With PET-OMat-S (machine-learned potential), we obtain for FeB-type TiSi (space group Pnma) (+3% uniaxial strain along [001]) a strain-induced change in total energy of 10.33 meV/atom and an applied uniaxial stress (σ > 0 for tension) of 7.184 GPa. Calculations on PdCd2Al (space group Pm) with r2SCAN meta-GGA (remark: doubtful: it includes the strain energy of another functional's geometry) yield a formation energy of -0.27 eV/atom. With DFT (PBEsol), we obtain for BaSrHf2O6 (space group Imm2) a mean atomic volume of 13.9 Å³ per atom. Calculations on Hg5STe4 (space group I4/mmm) with PET-MAD-S 1.6 (machine-learned potential) yield a mean atomic volume of 27.3 Å³ per atom. Calculations on HfMo2TiO8 (space group P2/m) (+1.5% uniaxial strain along [001], other dimensions held) with HSE06 hybrid DFT yield a total magnetic moment per atom of 0.33 μB per atom. Calculations on SrPbTi2O6 (space group I-42m) with MACE-MPA-0 (machine-learned potential) yield a formation energy of -2.88 eV/atom. With mBJ, we obtain for Fe3GaO6 (space group R3) (+1% biaxial strain in the (0001) plane, other dimensions held) a largest single-site spin moment (m_max) of 4.093 μ_B. Calculations on V4Co4SnSi3 (space group P-43m) with DFT (PBE) yield a formation energy of -0.42 eV/atom.